{"compound": "bare W(110) surface versus an amorphous Si₃N₄ surface with 4.3 NH₂ per nm² and 4.3 NH per nm²", "system": "initial uptake of Mo(CO)6 after the inhibitor CF3COOH (100 Pa; a layer with a one-molecule gap in each cell wherever it stays), precursor gas at 10 Pa", "method": "transition-state theory on optB88-vdW//r²SCAN+rVV10 (no better than guessing on published processes)", "remark": "r2SCAN+rVV10 missed its lab check on sticking probabilities; first steps on ideal surfaces, not a film's selectivity; one patch of a glass that a learned potential made; the slab has a lower form; this approach missed its lab check on selectivity; uptake on Si3N4 may be too high; uptake on W(110) is rough", "log10 of the uptake rate ratio of W(110) to Si₃N₄ at 150 °C": 11.3, "log10 of the uptake rate ratio of W(110) to Si₃N₄ at 250 °C": 9.6, "log10 of the uptake rate ratio of W(110) to Si₃N₄ at 350 °C": 8.4}